DFT results

OH-terminated amorphous SiO2 (4.1 OH nm⁻²), loss peak (mostly the O-H stretch of OH bonded to Si) in the infrared difference spectrum (after less before, reacting groups only, field normal to the surface, 20 cm-1 line width) of the step O-H* + SiMe3(OEt) → O-SiMe3* + EtOH, supercell cross-section 1.5 nm² / r2SCAN+rVV10 (remark: not checked against measurements; one small patch, and a learned potential made the glass; the product may have lower forms) / lost infrared intensity, normalised to one cell and quoted for a single line of matching height 5.0 km/mol